Calculated properties

At the LAK on r2SCAN geometries level, an O atom (bonded to 2 In and 2 Zn; 2.73 Å from the defect) at an O vacancy holding two H (charge +2; as one H on metal and a hydroxyl; the missing O was bonded to 1 In and 3 Zn; nearest metals Zn at 1.9 Å, In at 1.9 Å, Zn at 2.0 Å, Zn at 3.1 Å and Zn at 3.2 Å) in low-density amorphous InGaZnO4 (4.75 g/cm³) (remark: such values missed their lab check; a learned potential made the glass) shows a C_Q(¹⁷O) of 2.16 MHz.